Calculated properties

Q: What does r2SCAN+rVV10 give for Nb2O6Y (C2/m, no. 12)?
A: The magnetization M is 0.0 μ_B/atom.

Q: What does r2SCAN+rVV10 give for Ta2Be3Zn (P63/mmc)?
A: The formation energy per atom is -0.2 eV per atom.

Task: estimate the r2SCAN+U result for CaF6Mo (R-3, no. 148) (remark: the magnetic order is undecided).
Answer: magnetization M 0.2 μ_B/atom

Task: estimate the r2SCAN with the gap of HSE06, with independent particles result for Bi2(SO4)3 (C2/c).
Answer: k_film(193 nm) 0.42 and film refractive index at 193 nm 2.43

Q: What does DFT-r2SCAN give for Al4Ca2O18Si5 (Cccm, no. 66)?
A: The modulus of rigidity (G) is 50 GPa and the elastic modulus (E) is 133 GPa.

Q: What does DFT-HSE06 give for Al2As4Sr3 (C2/c, no. 15)?
A: The calculated smallest valence-to-conduction band separation at the same k-point is 1.80 eV.

Task: estimate the Ziman's formula (on r2SCAN's electron-phonon coupling, with PBEsol's spin-orbit correction) result for Th3Cd2C (Cmmm).
Answer: d ln ρe-ph/dT at T = 300 K (r2SCAN, SOC-corrected where applicable) 0.353 % per K

Q: What does r2SCANh give for zinc-blende GaP (F-43m)?
A: The formation energy per atom is -0.6 eV per atom.
Experiment gives GaP (F-43m) a formation enthalpy of -102.5 kJ/mol (zincblende, 300 K).

Q: What does r2SCAN+rVV10 give for a Pd2Sr3(001) slab (I4/mmm, no. 139)?
A: The specific surface energy is 0.5 J m⁻².

Q: What does DFT-r2SCAN give for huntite-type B4Ga3O12Sm?
A: The mass density is 5.09 g cm⁻³ and the E_compound − E_competing phases is 7 meV per atom.

Task: estimate the DFT-r2SCAN result for ordered Ba0.25Sr0.75O (Pm-3m, no. 221).
Answer: r2SCAN electronic dielectric constant 3.62

Task: estimate the vdW-DF3-opt2 result for Bi2SrTe4 (R-3m, no. 166).
Answer: magnetization M 0.0 μ_B/atom

Task: estimate the DFT-r2SCAN result for AgAsSr (P63/mmc, no. 194).
Answer: mass density 6.01 g cm⁻³, E_compound − E_competing phases -62 meV per atom and E_coh 3.43 eV per atom

Task: estimate the DFT-r2SCAN result for K4Nb15O24 (C2/m, no. 12).
Answer: middle principal plasma frequency normalised by the highest 0.97, total solar absorptance of a smooth, flat surface 61 %, luminous transmittance in daylight (10 nm film) 44 %, quasi-static Q_LSPR (−ε1/ε2) at 633 nm 0.00, reflectance (633 nm) 38 % and reflectance contrast between polarisations at 633 nm 5 points

Task: estimate the DFT-r2SCAN result for B2C4Pa3 (Immm, no. 71).
Answer: magnetization M 0.0 μ_B/atom

Q: What does r2SCAN+rVV10 give for SbTeTh (P4/nmm, no. 129)?
A: The mass density is 8.90 g cm⁻³, the E_compound − E_competing phases is -48 meV per atom, the E_coh is 5.07 eV per atom and the DOS(EF) is 0.41 per eV per atom.

Q: What does Boltzmann equation in r2SCAN+rVV10 give for CuPS (Pnma) (remark: without scattering by electrons)?
A: The average κ_lat (r2SCAN+vdW, 300 K) is 11.07 W/(m·K).

Q: What does DFT-r2SCAN give for lanthanum tantalum oxynitride (Fmmm, no. 69)?
A: The formation energy per atom is -2.2 eV per atom.

Q: What does DFT-r2SCAN give for CsS3 (P-1, no. 2)?
A: The formation energy per atom is -0.7 eV per atom.

Q: What does DFT-r2SCAN give for F6LaRb3 (P21/c, no. 14)?
A: The mass density is 3.80 g cm⁻³, the E_compound − E_competing phases is 44 meV per atom and the E_coh is 4.65 eV per atom.

Task: estimate the a fit to the RPA's screening (on r2SCAN's bands) result for As2Mg2Zn (P3m1, no. 156).
Answer: range-separation parameter μ 1.20 Å⁻¹

Task: estimate the DFT-r2SCAN result for GaO6Sm3 (Cmc21, no. 36).
Answer: lattice thermal conductivity κa at 300 K from r2SCAN BTE calculations 4.91 W/(m·K), lattice contribution to the thermal conductivity along b at 300 K (Boltzmann transport, r2SCAN meta-GGA) 4.19 W/(m·K), c-axis κ_lat at 300 K from first-principles Boltzmann transport (r²SCAN) 6.25 W/(m·K), κ-weighted median phonon MFP (r2SCAN, BTE, 300 K) 66.4 nm, average lattice thermal conductivity κL at 300 K without isotope scattering (Boltzmann transport equation, r2SCAN) 5.17 W/(m·K) and proportion of heat-carrying phonon scattering due to four-phonon interactions in an r2SCAN BTE calculation at 300 K 5.1 %

Q: What does the RPA on the rivals' mixture (on r2SCAN's orbitals) give for MoZn7 (Fm-3m, no. 225)?
A: The RPA energy relative to competing phases is -12 meV per atom.

Q: What does r2SCANh give for ilmenite-type zinc metatitanate (R-3, no. 148)?
A: The formation energy per atom is -2.7 eV per atom.
Experimentally, it has a formation enthalpy of -309.1 kcal/mol (298 K).

Task: estimate the DFT-r2SCAN result for Mg5FeRh6 (P4/mmm).
Answer: atomic volume 14 Å^3/atom

Task: estimate the r2SCANh result for Bi4O7 (P-1, no. 2).
Answer: electronic contribution to the dielectric constant 5.59, lowest optical phonon frequency ω_opt(Γ) 51 cm-1 and highest Γ-point phonon frequency including LO–TO splitting 678 cm-1

Q: What does DFT-HSE06 give for BaSnO2 (P21/c)?
A: The electronic contribution to the dielectric constant is 4.81, the lowest optical phonon frequency ω_opt(Γ) is 46 cm-1 and the highest Γ-point phonon frequency including LO–TO splitting is 631 cm-1.

Task: estimate the DFT-HSE06 result for La2TiO5 (Pnma).
Answer: phonon mean free path at 50% cumulative lattice thermal conductivity at 300 K (BTE, HSE06) 19.7 nm and relative contribution of four-phonon processes to the scattering of heat-carrying modes at 300 K, from the Boltzmann transport equation with HSE06 10.2 %

Q: What does DFT-HSE06 give for SrCa(O2)2 (C2/m)?
A: The calculated band gap is 4.9 eV.

Q: What does PBEsol, with the gap widened to HSE06's give for scheelite SrWO4 (I41/a) (carriers: electrons)?
A: The ε∞ (scissor-corrected to the HSE06 gap) is 3.2 and the static permittivity εs (HSE06-corrected band gap) is 9.3.

Q: What does HSE06+D3 give for brookite titania (Pbca, no. 61)?
A: The calculated smallest valence-to-conduction band separation at the same k-point is 3.90 eV, the mass density is 4.25 g cm⁻³ and the E_compound − E_competing phases is -139 meV per atom.
When it is measured, the band gap is 3.1 eV (brookite) and the density is 4130 kg/m³ (brookite).

Q: What does DFT-r2SCAN give for Co3FeZr2 (R-3m, no. 166)?
A: The formation energy per atom is -0.2 eV per atom.